crystal & space group & functional & result \\
\hline
Ce5CmN6 & C2/m, monoclinic & r2SCAN & number of electrons in occupied 5f states per curium atom 7.1; occupied Cm 5f band center relative to the Fermi level -2.88 eV; N 2p PDOS per atom integrated over occupied states 3.9; nitrogen 2p band centre (filled states only, Fermi level at zero) -2.88 eV \\
Th4Pt3Au & Imm2 & r2SCAN & Th 6d PDOS per atom integrated over occupied states 2.8; thorium 6d band centre (filled states only, Fermi level at zero) -2.83 eV; Th 5f PDOS per atom integrated over occupied states 0.5; thorium 5f band centre (filled states only, Fermi level at zero) -2.47 eV; Pt 5d PDOS per atom integrated over occupied states 8.7; platinum 5d band centre (filled states only, Fermi level at zero) -4.06 eV \\
AgBiSeF2 & Cmcm, orthorhombic & r2SCAN & Se 4p PDOS per atom integrated over occupied states 4.7; VBM-referenced center of mass of the occupied Se 4p partial DOS -1.98 eV; F 2p PDOS per atom integrated over occupied states 5.6; VBM-referenced center of mass of the occupied F 2p partial DOS -3.89 eV \\
FePt3O8 & P63mc, hexagonal & r2SCAN & Fe 3d PDOS per atom integrated over occupied states 5.8; iron 3d band centre (filled states only, Fermi level at zero) -4.46 eV; Pt 5d PDOS per atom integrated over occupied states 7.5; platinum 5d band centre (filled states only, Fermi level at zero) -4.09 eV; O 2p PDOS per atom integrated over occupied states 4.8; oxygen 2p band centre (filled states only, Fermi level at zero) -4.04 eV \\
BaSrPd2As4 & Amm2 & r2SCAN & Ba 5p PDOS per atom integrated over occupied states 6.0; barium 5p band centre (filled states only, Fermi level at zero) -13.35 eV; Pd 4d PDOS per atom integrated over occupied states 9.2; palladium 4d band centre (filled states only, Fermi level at zero) -3.47 eV; As 4s PDOS per atom integrated over occupied states 1.8; arsenic 4s band centre (filled states only, Fermi level at zero) -10.91 eV \\
Tl2NiHfO6 & R3 & r2SCAN+U & Hf 5d PDOS per atom integrated over occupied states 1.7; VBM-referenced center of mass of the occupied Hf 5d partial DOS -3.50 eV; O 2p PDOS per atom integrated over occupied states 5.0; VBM-referenced center of mass of the occupied O 2p partial DOS -2.38 eV \\
aurous chloride & P42/ncm, tetragonal & r2SCAN+rVV10 & Au 5d PDOS per atom integrated over occupied states 9.6; VBM-referenced center of mass of the occupied Au 5d partial DOS -3.22 eV; Cl 3p PDOS per atom integrated over occupied states 5.3; VBM-referenced center of mass of the occupied Cl 3p partial DOS -4.18 eV \\
Ti3Mn2Ge3 & P63/mcm & r2SCAN & Ti 3d PDOS per atom integrated over occupied states 3.0; titanium 3d band centre (filled states only, Fermi level at zero) -1.82 eV; Mn 3d PDOS per atom integrated over occupied states 5.7; manganese 3d band centre (filled states only, Fermi level at zero) -2.86 eV; Ge 4s PDOS per atom integrated over occupied states 1.4; germanium 4s band centre (filled states only, Fermi level at zero) -9.53 eV \\
Ag3CrO4Cl & P4/nmm, tetragonal & r2SCAN & O 2p PDOS per atom integrated over occupied states 4.8; VBM-referenced center of mass of the occupied O 2p partial DOS -3.73 eV \\
HoCuGe & P63/mmc, hexagonal & r2SCAN & Ho 5d PDOS per atom integrated over occupied states 2.1; holmium 5d band centre (filled states only, Fermi level at zero) -2.95 eV; Cu 3d PDOS per atom integrated over occupied states 9.7; copper 3d band centre (filled states only, Fermi level at zero) -3.61 eV; Ge 4s PDOS per atom integrated over occupied states 1.4; germanium 4s band centre (filled states only, Fermi level at zero) -9.17 eV \\
ZrVP & Pnma, orthorhombic & r2SCAN & Zr 4d PDOS per atom integrated over occupied states 3.3; zirconium 4d band centre (filled states only, Fermi level at zero) -2.71 eV; V 3d PDOS per atom integrated over occupied states 4.0; vanadium 3d band centre (filled states only, Fermi level at zero) -1.89 eV; P 3p PDOS per atom integrated over occupied states 3.7; phosphorus 3p band centre (filled states only, Fermi level at zero) -4.71 eV \\
Zr4Au3In & P4/mmm, tetragonal & r2SCAN & In 5p PDOS per atom integrated over occupied states 2.5; indium 5p band centre (filled states only, Fermi level at zero) -2.61 eV \\
LaGaGe2O7 & P21/c, monoclinic & r2SCAN & Ga 4p PDOS per atom integrated over occupied states 0.7; VBM-referenced center of mass of the occupied Ga 4p partial DOS -3.61 eV; Ge 4s PDOS per atom integrated over occupied states 0.6; VBM-referenced center of mass of the occupied Ge 4s partial DOS -7.04 eV; Ge 4p PDOS per atom integrated over occupied states 1.0; VBM-referenced center of mass of the occupied Ge 4p partial DOS -3.87 eV \\
Li2FeO3 & C2, monoclinic & r2SCAN+U & Fe 3d PDOS per atom integrated over occupied states 5.6; VBM-referenced center of mass of the occupied Fe 3d partial DOS -5.70 eV; O 2p PDOS per atom integrated over occupied states 5.1; VBM-referenced center of mass of the occupied O 2p partial DOS -2.73 eV \\
Rh3GaAl2 & P4/mmm, tetragonal & r2SCAN & Rh 4d PDOS per atom integrated over occupied states 8.5; rhodium 4d band centre (filled states only, Fermi level at zero) -3.55 eV; Ga 4s PDOS per atom integrated over occupied states 1.0; gallium 4s band centre (filled states only, Fermi level at zero) -8.53 eV; Ga 4p PDOS per atom integrated over occupied states 2.1; gallium 4p band centre (filled states only, Fermi level at zero) -5.06 eV \\
Gd2PdSi3 & P6/mmm, hexagonal & r2SCAN & Si 3p PDOS per atom integrated over occupied states 2.9; silicon 3p band centre (filled states only, Fermi level at zero) -3.52 eV \\
Ti3RuO8 & Immm & r2SCAN & Ti 3d PDOS per atom integrated over occupied states 1.9; titanium 3d band centre (filled states only, Fermi level at zero) -5.19 eV; Ru 4d PDOS per atom integrated over occupied states 5.8; ruthenium 4d band centre (filled states only, Fermi level at zero) -3.97 eV; O 2p PDOS per atom integrated over occupied states 4.9; oxygen 2p band centre (filled states only, Fermi level at zero) -4.48 eV \\
La3MnAl3Si2 & P-62m, hexagonal & r2SCAN & Al 3p PDOS per atom integrated over occupied states 2.1; aluminum 3p band centre (filled states only, Fermi level at zero) -2.81 eV; Si 3p PDOS per atom integrated over occupied states 2.9; silicon 3p band centre (filled states only, Fermi level at zero) -2.29 eV \\
C26H18Cl6N2O2 & P-1, triclinic & r2SCAN+rVV10 & C 2p PDOS per atom integrated over occupied states 2.7; VBM-referenced center of mass of the occupied C 2p partial DOS -5.51 eV; H 1s PDOS per atom integrated over occupied states 0.7; VBM-referenced center of mass of the occupied H 1s partial DOS -6.57 eV; O 2p PDOS per atom integrated over occupied states 4.2; VBM-referenced center of mass of the occupied O 2p partial DOS -6.39 eV \\
RbCuIrBr6 & C2 & r2SCAN+rVV10 & Rb 4p PDOS per atom integrated over occupied states 6.0; VBM-referenced center of mass of the occupied Rb 4p partial DOS -10.45 eV; Cu 3d PDOS per atom integrated over occupied states 9.5; VBM-referenced center of mass of the occupied Cu 3d partial DOS -2.32 eV; Ir 5d PDOS per atom integrated over occupied states 7.6; VBM-referenced center of mass of the occupied Ir 5d partial DOS -2.33 eV \\
Ba3SrZn2W2O12 & R3m & r2SCAN & Ba 5p PDOS per atom integrated over occupied states 5.9; VBM-referenced center of mass of the occupied Ba 5p partial DOS -10.28 eV; Zn 3d PDOS per atom integrated over occupied states 9.9; VBM-referenced center of mass of the occupied Zn 3d partial DOS -4.16 eV; W 5d PDOS per atom integrated over occupied states 3.1; VBM-referenced center of mass of the occupied W 5d partial DOS -4.07 eV \\
Ba2SiS8O28 & P21/c, monoclinic & r2SCAN & O 2p PDOS per atom integrated over occupied states 4.8; VBM-referenced center of mass of the occupied O 2p partial DOS -3.30 eV \\
C7H11NO5 & P-1 & r2SCAN+rVV10 & N 2p PDOS per atom integrated over occupied states 2.9; VBM-referenced center of mass of the occupied N 2p partial DOS -6.54 eV \\
RbAm2Cl8 & C2/m & r2SCAN+rVV10 & Rb 4p PDOS per atom integrated over occupied states 6.0; rubidium 4p band centre (filled states only, Fermi level at zero) -8.92 eV; Am 6d PDOS per atom integrated over occupied states 1.9; Am 5f PDOS per atom integrated over occupied states 6.1; americium 5f band centre (filled states only, Fermi level at zero) -0.95 eV; Cl 3p PDOS per atom integrated over occupied states 5.3 \\